Compound, Space group, Theory, Result
Ca₂Al₃Si₄, #36, r²SCAN, wavelength of the reflectance dip 400 nm; dip reflectance 62 %
YRuGa4, P21/m, r²SCAN, "ε″ (interband, 0.5 eV) 72; ε″ (interband, 0.75 eV) 62; ε″ (interband, 1 eV) 42; ε″ (interband, 1.25 eV) 38; ε″ (interband, 1.5 eV) 30; ε″ (interband, 2 eV) 23"
YMg₂Cu₂, #11, r²SCAN, DOS at the Fermi level 0.47 per eV per atom
Cs₂TiI₆, #225, r²SCAN+SOC, energy separation of the spin-split valence bands 0.00 meV; linear-in-k valence-band spin-splitting parameter 0.00 eV Å; magnitude of the conduction-band spin splitting 0.00 meV; spin-splitting strength α in the conduction band 0.00 eV Å